First-principles data

According to r2SCAN + a Boltzmann size-effect model, beta′-ZnAg (Pm-3m, no. 221) ((111) single crystal, transport along [10-1], fully diffuse surface scattering (p = 0)) (remark: not checked against measurements; its bulk resistivity comes from a calculation that missed its lab check) has a film resistivity ρ at t = 5 nm, T = 295 K of 14.6 uOhm cm, a film resistivity ρ at t = 10 nm, T = 295 K of 10.0 uOhm cm and a film resistivity ρ at t = 20 nm, T = 295 K of 7.57 uOhm cm.

At the r2SCAN + a Boltzmann size-effect model level, L21 InCu2Lu (single-crystalline, (110) top surface, in-plane current with I ⟂ [1-10], specularity parameter p = 0 at all surfaces) (remark: not checked against measurements; its bulk resistivity comes from a calculation that missed its lab check) shows a film resistivity ρ at t = 5 nm, T = 295 K of 22.1 uOhm cm, a film resistivity ρ at t = 10 nm, T = 295 K of 18.3 uOhm cm and a film resistivity ρ at t = 20 nm, T = 295 K of 16.2 uOhm cm.

According to PBEsol + a Boltzmann size-effect model, Co2HfSi2 (I4/mmm, no. 139) (no grain boundaries, completely diffuse surface scattering, orientation average) (remark: not checked against measurements; its bulk resistivity comes from a calculation that missed its lab check) has a film resistivity ρ at t = 5 nm, T = 295 K of 28.4 uOhm cm, a film resistivity ρ at t = 10 nm, T = 295 K of 21.7 uOhm cm, a film resistivity ρ at t = 20 nm, T = 295 K of 18.1 uOhm cm and a film resistivity ρ at t = 50 nm, T = 295 K of 15.9 uOhm cm.

At the r2SCAN + spin-orbit coupling + a Boltzmann size-effect model level, Pd2YSi2 (I4/mmm, no. 139) (no grain boundaries, completely diffuse surface scattering, orientation average) (remark: not checked against measurements; its bulk resistivity comes from a calculation that missed its lab check) shows a film resistivity ρ at t = 5 nm, T = 295 K of 29.8 uOhm cm, a film resistivity ρ at t = 10 nm, T = 295 K of 23.4 uOhm cm, a film resistivity ρ at t = 20 nm, T = 295 K of 20.0 uOhm cm and a film resistivity ρ at t = 50 nm, T = 295 K of 18.1 uOhm cm.